DFT results

Within r2SCAN on r2SCAN+rVV10 geometries, an F atom (bonded to Mo; F-Mo 1.84 Å) of intact adsorbed MoF6 on bare monoclinic HfO2(001) (coverage 0.95 per nm²) (remark: the surface is metastable, as it has a lower form; partly dissociated, with a bond stretched by over 18%; at best metastable, as a reacted form is lower; a bond of the surface opens) is found to have a Bader charge of F (ground state) of -0.53 e.